Calculated properties

DFT (r2SCAN) gives indium tungstate (In2W3O12) (#60) a density of 5.07 g/cm³, an energy above competing phases of 9 meV/atom and a cohesive energy of 5.86 eV/atom.

DFT (r2SCAN) predicts that the (102) surface of MnSi2 (P4/mmm) has a surface energy of 1.80 J/m².

DFT (r2SCAN) predicts that Ge64N (#8) (spin polarization neglected) has a density of 5.25 g/cm³, a cohesive energy of 3.85 eV/atom and a states at Fermi level of 0.13 per eV per atom.

hybrid DFT (HSE06) gives CdGaAsS (R3m) a calculated band gap of 1.36 eV.

DFT (r2SCAN) gives a neutral W vacancy (VW) in nickel tungstate (NiWO4) (#13) (W-rich) a formation energy of 13.37 eV.

r²SCAN+U predicts that a neutral O vacancy (VO) in MgNiSi2O6 (#15) has a change of the net moment by a vacancy of 0.00 μB.

DFT (r2SCAN) predicts that orthorhombic perovskite calcium titanate has an energy of a vacancy of O in a face of 5.48 eV.

r²SCAN+rVV10 predicts that SbAs3Se6 (P21) has a density of 5.07 g/cm³, an energy above competing phases of 8 meV/atom and a cohesive energy of 2.99 eV/atom.